Computed values

crystal	case	functional	remark	transition-state energy (relative to the separated reactants) [eV]	activation barrier (from the adsorbed state) [eV]
OH-terminated amorphous HfO₂ (6.7 OH nm⁻²)	reaction O-[C3H9Si]* + InCp → O-In* + [C3H9Si]C5H5 (InCp = (cyclopentadienyl)indium) at a full inhibitor layer of (dimethylamino)trimethylsilane (bound by SiMe3(NMe2) + H* → SiC3H9* + C2H7N; 2.5 per nm²), lateral cell area: 1.19 nm²	HSE06-D3(BJ)//r2SCAN+rVV10	not checked against measurements; a higher saddle may lie on the way; from a constrained structure, not a true saddle; one patch of a glass that a learned potential made	2.08	2.83